| Compound | Symmetry | System | Functional | Result |
|---|---|---|---|---|
| KCs2F3 | I4/mmm | - | MS1 | conduction-band effective mass 0.70 m_0 |
| ordered Si0.5Ge0.5 | P4322 | +1.2% uniaxial deformation along [001] | Tersoff (force field) | atomic volume 21 Å³ per atom |
| ordered Mg0.5Cd0.5GeAs2 | I-4 | P = 3 GPa | PET-OMat-S (machine-learned potential) | frequency of the lowest Γ-point optical mode (negative values denote imaginary frequencies) 44.52 cm^-1 |
| TiTa2NbC4 | Pmm2 | - | HSE06 | computed bandgap 0.0 eV |
| Pt2CuAl6 | P-3m1 | - | rVV10 | mean density of states in a window of roughly ±0.2 eV centred on E_F 0.346 states/eV per atom |
| NbV3Ni8 | Immm | ε_biax = -0.5% in the (001) plane | r²SCAN | unit-cell edge length a 4.262 angstrom; unit-cell parameter b 7.623 angstrom; lattice parameter c 8.604 angstrom; ρ 8.498 g/cm^3; average distance from each atom to its closest neighbor 2.446 angstrom; shortest Nb–neighbor distance in the first coordination shell 2.480 angstrom |
| Zr2MoCu | P4/mmm | - | MS-PBEl | ΔE_f -0.1 eV/atom |
| YMoN3 | Ama2 | - | MN15 | computed bandgap 3.7 eV |